[r2SCANh] Li2SnSiS4 in Cm: high-frequency dielectric constant ε_∞ = 5.83, lowest zone-center optical phonon frequency = 54 cm⁻¹, frequency of the highest optical mode at the Γ point (LO–TO splitting included) = 572 cm⁻¹
[r²SCAN] Ba6CeO8 in Fm-3m: ρ_calc = 5.58 g/cc, energy relative to the most stable decomposition products = 21 meV atom⁻¹, cohesive energy per atom = 5.56 eV per atom
[Boltzmann equation in r2SCAN] RhSnS in P21/c: ratio of coherence conductivity κ_c to total lattice thermal conductivity κ_L at room temperature (BTE with the r2SCAN functional) = 0.62 %, r2SCAN Boltzmann-transport lattice thermal conductivity anisotropy (highest/lowest direction) at room temperature = 1.09, lattice thermal conductivity along the least conductive direction at room temperature (BTE, r2SCAN) = 13.61 W m⁻¹ K⁻¹, mean fractional phonon linewidth at room temperature from r²SCAN Boltzmann transport calculations = 0.66 %, directionally averaged lattice contribution to the thermal conductivity at room temperature (DFT, r2SCAN) = 14.1 W m⁻¹ K⁻¹
[r2SCAN, Reuss's bound at 300 K] β-strontium disilicide: B_R (300 K, r2SCAN) = 51.9 GPa; vs measured: SrSi2 (SrSi2 type, P4332): bulk modulus 50.3 GPa